Computed values

Compound, Symmetry, System, Method, Result
rhombohedral Sc2In2GaN5, R3m, "neutral scandium vacancy defect (site 1 of 2), supercell size: 30 atoms", DFT (PBEsol), theoretical max. energy gap near EF 1.808 eV; theoretical E_LUMO − E_HOMO 0.000 eV
La3P2S, P-3m1, "(11-20) surface, 10.5 Å film", DFT (PBEsol), E_surf 1.3 J/m^2
Ti3MoGa2, P4/mmm, "(110) surface, 9.0 Å film", DFT (PBEsol), E_surf 2.1 J/m^2
Li2BeGeSe4, I-4, -, MACE-MPA-0+D3(BJ) (machine-learned potential), B0 46 GPa